DFT (r2SCAN) run on GaSb-I, V_Sb–Be_Ga, charge 0, Cs symmetry, local vibrational mode: the 2nd highest of 3, mainly a stretch of Sb-Be finished: mode kinetic energy fraction on the defect Be = 0.95, kinetic energy distribution (KED) fraction for one antimony atom 2.42 Å from the defect's beryllium = 0.03, angular deviation from ⟨111⟩ of the motion of the beryllium atom in the defect = 20 degrees